Formula, Space group, System, Theory, Remark, Result
zircon-type HfSiO4, -, "F_O, total magnetization (μB): 0 for q = +1, 1 for q = 0", DFT-HSE06, one charge is never the lowest (negative U), "generalised configuration coordinate offset ΔQ between the +1 and 0 charge states 4.91 amu^½ Å; max. atomic displacement, +1/0 0.71 angstrom"
low quartz (SiO2), -, "Sn_Si–H_i, total magnetization (μB): 1 for q = 0, 0 for q = -1", DFT-HSE06, it has rearranged away from the named sites, "generalised configuration coordinate offset ΔQ between the 0 and -1 charge states 8.32 amu^½ Å; max. atomic displacement, 0/-1 0.52 angstrom"
baddeleyite (ZrO2), -, "N_O, O site with Zr coordination number 4 and average bond distance 2.21 Å, supercell moment 1 μB for charge 0, 0 μB for charge -1, metastable atomic arrangement for charge 0", DFT-r2SCAN, one charge is never the lowest (negative U), "generalised configuration coordinate offset ΔQ between the 0 and -1 charge states 2.16 amu^½ Å; max. atomic displacement, 0/-1 0.15 angstrom"
rutile SnO2, P4_2/mnm, "Cr_Sn, total magnetization (μB): 2 for q = 0, 3 for q = -1", DD-r²SCAN, -, "generalised configuration coordinate offset ΔQ between the 0 and -1 charge states 1.09 amu^½ Å; max. atomic displacement, 0/-1 0.10 angstrom"
beta-Si3N4, -, "v_N–H_i, N site with Si coordination number 3 and average bond distance 1.73 Å, supercell moment 1 μB for charge +1, 0 μB for charge 0, metastable atomic arrangement for charge 0", DFT-HSE06, one charge is never the lowest (negative U), "generalised configuration coordinate offset ΔQ between the +1 and 0 charge states 2.63 amu^½ Å; max. atomic displacement, +1/0 0.28 angstrom"
monoclinic InGaZnO4, P2/m, "W_In–O_i, with an ordered cation distribution, In sublattice site surrounded by 6 O at 2.19 Å on average, net spin moment 1 μB when the charge is +2 and 0 μB when it is +1, in a metastable geometry when it is +1", DFT-r2SCAN, one charge is never the lowest (negative U), "generalised configuration coordinate offset ΔQ between the +2 and +1 charge states 4.27 amu^½ Å; max. atomic displacement, +2/+1 0.24 angstrom"
monoclinic HfO2, -, "Mg_Hf–Ti_Hf, net spin moment: 0 μB for charge 0, 1 μB for charge -1, metastable defect configuration for charge 0", HISS, may be a broken-symmetry spin state; one charge is never the lowest (negative U), "generalised configuration coordinate offset ΔQ between the 0 and -1 charge states 3.82 amu^½ Å; max. atomic displacement, 0/-1 0.18 angstrom"
hexagonal GaN, -, "O_N–H_i, net spin moment: 1 μB for charge +1, 0 μB for charge 0, metastable defect configuration for charge +1", DFT-r2SCAN, one charge is never the lowest (negative U); the pair isn't bound at some charges, "generalised configuration coordinate offset ΔQ between the +1 and 0 charge states 2.11 amu^½ Å; max. atomic displacement, +1/0 0.31 angstrom"
rutile TiO2, P42/mnm, "Au on Ti's site, net spin 1 μB at charge 0 and 0 μB at charge -1, in a metastable form at charge 0 and -1", DD-r²SCAN, one charge is never the lowest (negative U); depends on the cell's size; a lower state was found, "generalised configuration coordinate offset ΔQ between the 0 and -1 charge states 2.34 amu^½ Å; max. atomic displacement, 0/-1 0.25 angstrom"
HfZrO4, Pc, "Al_Hf, total magnetization (μB): 1 for q = 0, 0 for q = -1", DD-r²SCAN, the same atoms are lower as another defect, "generalised configuration coordinate offset ΔQ between the 0 and -1 charge states 3.23 amu^½ Å; max. atomic displacement, 0/-1 0.22 angstrom"
interstitial O near the interface of amorphous HfO2 on monolayer MoS2, -, "0.1 Å into the monolayer MoS2 from interface 2, bonded to 3 Hf at charge +2, bonded to 3 Hf at charge -2", HSE06+D3(BJ), one site in one model; a metastable level; the defect moves or rebonds away from this site; its depth differs with its charge; this method missed its lab check; includes rebonding, mass-weighted structural difference between the equilibrium geometries in charge states -1 and -2 23.1 amu^½ Å
zinc-blende GaAs, F-43m, "Se on As's site next to a vacancy of As, net spin 1 μB at charge +1 and 0 μB at charge 0", DD-r²SCAN, one charge is never the lowest (negative U), "generalised configuration coordinate offset ΔQ between the +1 and 0 charge states 10.93 amu^½ Å; max. atomic displacement, +1/0 0.89 angstrom"
4H-SiC, -, "Mg_Si–Si_C, C k site and Si k site, total magnetization 2 μB at defect charge +2 and 1 μB at +1, relaxed to a metastable local minimum at charge +1", HISS, one charge is never the lowest (negative U); it has rearranged away from the named sites, "generalised configuration coordinate offset ΔQ between the +2 and +1 charge states 1.04 amu^½ Å; max. atomic displacement, +2/+1 0.09 angstrom"
O_i at the SiO2/GaN interface for both polarities of GaN, -, "0.2 Å into the GaN from interface 1, the Ga face, (0001), of GaN against SiO2, bonded to 4 Ga at charge +2, bonded to 3 Ga at charge -2", DFT-HSE06, one site in one model; includes a wider rearrangement of the stack; the defect moves or rebonds away from this site; its depth differs with its charge; this method missed its lab check; includes rebonding, mass-weighted structural difference between the equilibrium geometries in charge states +1 and 0 20.1 amu^½ Å
C, Fd-3m, "Al on C's site next to interstitial H, net spin 1 μB at charge -1 and 0 μB at charge -2", DD-r²SCAN, the pair isn't bound at some charges, "generalised configuration coordinate offset ΔQ between the -1 and -2 charge states 0.52 amu^½ Å; max. atomic displacement, -1/-2 0.16 angstrom"
diamond-cubic Ge, Fd-3m, "C_Ge–P_Ge, total magnetization (μB): 0 for q = +1, 1 for q = 0", DFT-r2SCAN, the pair isn't bound at some charges, "generalised configuration coordinate offset ΔQ between the +1 and 0 charge states 6.46 amu^½ Å; max. atomic displacement, +1/0 0.72 angstrom"
sapphire (Al2O3), -, "Al_i, total magnetization (μB): 1 for q = +2, 0 for q = +1", DD-r²SCAN, one charge is never the lowest (negative U), "generalised configuration coordinate offset ΔQ between the +2 and +1 charge states 1.88 amu^½ Å; max. atomic displacement, +2/+1 0.22 angstrom"